## ordered Cd0.4Zn0.6S0.6Te0.4 [R3m], Cl_{Te} (site 2 of 2), 1/8 substitution
GGA-PBEsol results
remark: doubtful
substitution energy: 0.28 eV

## aluminum tantalum nitride (Al3Ta3N8) [R-3m], C_{N} (next to 3 Al and 1 Ta), 1/16 substitution
SevenNet-l3i5 (machine-learned potential) results
substitution energy: 3.83 eV

## rutile magnesium fluoride, Ag_{Mg}, +1.5% (001) epitaxial strain, dopant fraction 1/8
PET-OMat-S (machine-learned potential) results
substitution energy: 7.63 eV

## ordered Hg0.5Zn0.5Se [R3m], Ga_{Hg}, biaxially strained by -1% in the (0001) plane ({111} in cubic notation), substituted fraction 1/7
PW91 results
remark: doubtful
substitution energy: -0.28 eV

## ordered PtGe0.5Si0.5 [Pmc21], Fe_{Pt} (next to 4 Ge, 4 Pt and 2 Si), 1/16 substitution
GGA-PBEsol results
substitution energy: 0.31 eV

## ScSi2TaO8 [I-4m2], In substituting for Si (site 1 of 2), 1 in 6
MACE-MPA-0+D3(BJ) (machine-learned potential) results
substitution energy: 7.15 eV

## NaZnSb [P4/nmm], Ga substituting for Zn, 1 in 8
GGA-PBE results
remark: doubtful: it includes the strain energy of another functional's geometry
substitution energy: 0.12 eV

## Ga4PAs3 [R3m], Ge substituting for Ga (site 4 of 4), under -0.5% of biaxial strain in the (0001) plane ({111} on the underlying cubic axes), 1 in 16
SevenNet-0+D3(BJ) (machine-learned potential) results
substitution energy: 0.63 eV